First-principles data

Crystal  Symmetry  System  Functional  Remark  Initial-state Zr 3d core-level shift ΔE_B with respect to the perfect crystal for the atom at 2.4 Å from the defect centre [eV]  Initial-state Zr 3d core-level shift ΔE_B with respect to the perfect crystal for the atom at 3.6 Å from the defect centre [eV]  Initial-state Zr 3d core-level shift ΔE_B with respect to the perfect crystal for the atom at 3.8 Å from the defect centre [eV]
HfZrO4  Pc  N on O's site next to a vacancy of O, polar orthorhombic phase, Hf and Zr in alternate (001) planes, charge +3, on the O site with 2 Hf at 2.04 to 2.14 Å and 1 Zr at 2.17 Å and the O site with 2 Zr at 2.03 to 2.16 Å and 1 Hf at 2.13 Å  DFT-r2SCAN  such values missed their lab check, which had only other elements  0.44  0.46  0.38